First-principles data

[PBEsol on HSE06 geometries] α-quartz SiO₂ [P3₂21], Ge_Si-Sn_Si, charge -1, spin 1/2, about C1 symmetry, nucleus: Si with 4 O at 1.58 to 1.63 Å, 3.34 Å from the atom with the most spin (remark: a lower, rearranged state exists): net unpaired spin inside the atomic Voronoi polyhedron = 0.004 electrons
[r2SCAN+rVV10] (0001)-oriented α-Al₂O₃ with its surface hydroxylated to 15.3 bridging OH per nm², Hf atom (in Cl2Hf; bonded to 2 Cl, and to 3 O of the surface) of the adsorbed product of the step O-H* + O-HfCl3* → (O)2HfCl2* + HCl (earlier: HfCl4 binds at O-H and loses Cl as HCl), θ = 0.73 nm⁻² (remark: the product may have lower forms): minimum bond distance r_min(Hf–Cl) = 2.45 Å, Hf-Cl bond length (max) = 2.48 Å, d_min(Hf_ads–O_surf) = 1.90 Å, length of the longest bond from hafnium to surface oxygen = 2.18 Å, height above the topmost non-hydrogen atom of the adsorbate-free surface = 1.1 Å
[r2SCAN on r2SCAN+rVV10 geometries] Ru(0001) (clean surface), N atom (bonded to 2 C and Hf, and to Ru of the surface; one of 3 alike) of intact adsorbed Hf(NEt2)4, θ = 0.63 nm⁻²: net Bader charge of the nitrogen atom in the ground state = -1.21 e, net Bader charge of the core-ionized nitrogen atom, core-hole charge included = -1.19 e, extra electrons in the adsorbate's Bader volumes with the core hole relative to the ground state (overestimate of charge transfer) = 0.64, range (max − min) of N 1s shifts over like atoms in the initial-state approximation = 0.08 eV
[DD-PBE0 on HSE06 geometries] zinc-blende GaAs [F-43m], Ga_As-Ga_As, charge 0, spin 1, about Cs symmetry, nucleus: As with 4 Ga at 2.45 to 2.47 Å, 3.98 Å from the atom with the most spin (remark: the ground state is unsure; the isotropic part lacks core polarization): ⁷⁵As isotropic hyperfine coupling constant a_iso = 10.1 MHz, ⁷⁵As anisotropic HFCC (A∥ − A_iso)/2 = 9.34 MHz
[r²SCAN] NbP [I4₁md], free-standing 1.09 nm thick (112) film, asymmetric slab of 10 atomic layers, ordered H adlayer of 3.4 atoms/nm² on the Nb-terminated top surface, T = 300 K, transport along [1-10] (remark: not checked against measurements; magnetic here, unlike the bulk, perhaps spuriously; functionals differ widely on its moments): Sharvin conductance per unit width with E_F shifted by -0.2 eV = 1.33 G₀/nm, Sharvin conductance per unit width with E_F shifted by -0.1 eV = 1.96 G₀/nm, Sharvin conductance per unit width with E_F shifted by +0.1 eV = 2.89 G₀/nm, Sharvin conductance per unit width with E_F shifted by +0.2 eV = 3.32 G₀/nm
[RPBE//rev-vdW-DF2] the reaction CHC(C)OH* → CHC(C)O* + H* on Ir(100) (remark: not checked against measurements): energy of reaction with all species adsorbed separately = -0.14 eV
[RPBE//r2SCAN+rVV10] PdCl₂ (bulk) [Pnnm], etch reaction PdCl2(s) + PEt3(g) → PdCl2(PEt3)(g) (remark: only r2SCAN+rVV10 has a lab check's verdict): overall energy of reaction per atom etched = -1.15 eV
[HSE06 ΔSCF on r2SCAN geometries] zinc-blende CdTe [F-43m], As on Te's site next to Cl on Te's site, charge 0, atom: As with 4 Cd at 2.54 to 2.60 Å, part of the defect (remark: such values missed their lab check): As 3d core-level shift with respect to As_Te in the -1 charge state = 0.37 eV
[DD-RSH-CAM] HfO2 [Pca21], interstitial Mn (remark: a lower state may be missing; this method missed its lab check on levels): zero-phonon transition energy for electron capture by the q = +3 defect = 4.38 eV, relaxation energy for electron capture in charge state +3 = 1.68 eV, mean phonon energy ħω for electron capture at q = +3 = 80 meV, Huang–Rhys factor S (lower bound, electron capture, q = +3) = 21.1, classical barrier for nonradiative electron capture in the +3 charge state = 1.09 eV, luminescence band maximum for radiative capture of an electron by the defect with charge +3 = 2.70 eV
[r2SCAN on PBEsol geometries] NiAl [Pm-3m], randomly placed Cu atoms on Ni sites, 11.8 per 100 lattice sites, or 24% of the Ni sites: density of states at the Fermi level = 0.29 states/(eV atom)
[rev-vdW-DF2//r2SCAN+rVV10] Co(0001) with 4.8 Cl per nm² on its terrace, etch step *CoCl + *Cl → CoCl2(g) (the Co is an adatom, and takes Cl from the terrace), 0.84 nm² cell (remark: not checked against measurements): ΔE_r for forming the adsorbed products, before they desorb = -0.14 eV, reaction energy to the adsorbed product in its most stable configuration found = -0.25 eV
[optB86b-vdW on r2SCAN geometries] Ti₃SiC₂ [P6₃/mmc], Mn diffusing by the vacancy mechanism, substituting for Si, as a complex with a vacant Si site (remark: the same calculation in r2SCAN missed its lab check): E_a for diffusion at constant c_v = 0.82 eV